Simulation summary

crystal; space group; case; functional; remark; result
amorphous Si3N4 with 4.3 NH2 and 4.3 NH per nm²; -; "reaction N-H* + Hf(OiPr)4 → N-Hf(OiPr)3* + iPrOH (Hf(OiPr)4 = tetraisopropoxohafnium) at a full inhibitor layer of acetylacetone (enol) (bound by Hacac + NH2* → C5H7O2* + NH3; 3.4 per nm²), less one molecule per cell,, 1.16 nm² cell"; optB88-vdW//r²SCAN+rVV10; "not checked against measurements; from a constrained structure, not a true saddle; its edge-sharing tetrahedra may be unusually reactive; one patch of a glass that a learned potential made; the slab has a lower form"; "apparent barrier (transition state vs. separated reactants) 1.21 eV; ΔE‡ shift of the TS level by the inhibitor (inhibited − uninhibited, best site on each) 2.48 eV"
Pca21-phase Hf0.5Zr0.5O2 doped with 3.12% La and 3.12% Ga (cation-site basis) and containing 1.56% compensating O vacancies (O-site basis); -; stress-free, one Hf15Zr15LaGaO63 SQS, homogeneous ferroelectric reversal along the tetragonal-mediated path; PBEsol; "the same calculation in r2SCAN+rVV10 missed its lab check; the tetragonal structure is distorted; real films switch at far lower fields"; "homogeneous-switching coercive field from the path's steepest slope, forward 17.0 MV/cm; Ec,int from the path's maximum slope, backward direction 10.7 MV/cm"
vitreous Y2Si2O7; -; reaction Si-O + H2O → Si-OH + H-O of one molecule with one Si-O bond, at one 1.62 Å bond picked for a low transition state, with the attacked Si bonded to 4 O, and the leaving O to 1 Si and 2 Y at angles of 94° and 126° to the bond, in the product; r²SCAN+rVV10; "a learned potential made the glass; other bonds change too; the attacked bond doesn't fully break"; "leaving-group distance d(Si–O_lg) at the attacked Si 1.74 Å; distance between the attacked Si and the O of the molecule 1.83 Å; distance between the O of the molecule and the transferred H 2.04 Å; internuclear distance r from the migrating H to the leaving-group O 0.97 Å"
CaAg; Cmcm; r2SCAN structure, axes a < c < b; r²SCAN + Boltzmann transport with a constant relaxation time; "this method missed its lab check on Hall coefficients for a constant mean free path; a component's sign depends on the scattering that is assumed"; "weak-field ordinary Hall coefficient at 295 K with the magnetic field along the a axis -0.741 ×10⁻¹⁰ m³/C; 295 K ordinary Hall coeff. (low field, B along b, − for electrons, + for holes) -0.629 ×10⁻¹⁰ m³/C; low-field ordinary Hall coeff. (295 K, B ∥ c, n-type negative) -0.861 ×10⁻¹⁰ m³/C; direction-averaged ordinary low-field Hall coefficient RH at 295 K (negative for electrons) -0.744 ×10⁻¹⁰ m³/C"